Simulation summary

According to GGA-PBEsol, Si3C [R3m] (-3% uniaxial strain along [0001], other dimensions held) has a wavenumber of the lowest-lying optical phonon at the Brillouin zone centre (negative if imaginary) of 124.8 cm⁻¹. According to r²SCAN, Ga2Al2As3Sb [Pm] (on the lattice of Ga2Al2P3Sb) has a wavenumber of the lowest-lying optical phonon at the Brillouin zone centre (negative if imaginary) of 54.31 cm⁻¹. According to GGA-PBEsol, 4H-ZnSe has a wavenumber of the lowest-lying optical phonon at the Brillouin zone centre (negative if imaginary) of 43.70 cm⁻¹. At the GGA-PBE level, ScBN2 [P3m1] shows a wavenumber of the lowest-lying optical phonon at the Brillouin zone centre (negative if imaginary) of 29.50 cm⁻¹ and an average electronic part of the relative permittivity of 7.616. At the SevenNet-0 (machine-learned potential) level, ScInN2 [R-3m] shows a wavenumber of the lowest-lying optical phonon at the Brillouin zone centre (negative if imaginary) of 88.14 cm⁻¹. At the GGA-PBE level, MgZrCSe [P3m1] shows a wavenumber of the lowest-lying optical phonon at the Brillouin zone centre (negative if imaginary) of 101.7 cm⁻¹. According to GGA-PBEsol, GaAl5P3As3 [P3m1] (+2% biaxial strain in the (0001) plane) has a wavenumber of the lowest-lying optical phonon at the Brillouin zone centre (negative if imaginary) of 48.97 cm⁻¹. According to SevenNet-l3i5 (machine-learned potential), PbSi3C3Sn [P3m1] (remark: doubtful: it relaxed to a cell whose proportions differ from the given one's by over 8%) has a wavenumber of the lowest-lying optical phonon at the Brillouin zone centre (negative if imaginary) of 38.22 cm⁻¹.